Calculations on molybdenum in an interstitial position (Mo_i) in monoclinic HfO2 [P2_1/c] (charge +1, spin 1/2, about C1 symmetry, nucleus: Hf with 7 O at 2.10 to 2.26 Å, 2.85 Å from the atom with the most spin) with DFT-HSE06 yield a Voronoi spin population of the atom of 0.006 electrons and an atomic d spin population ρ_d (PAW sphere) of 0.006 electrons.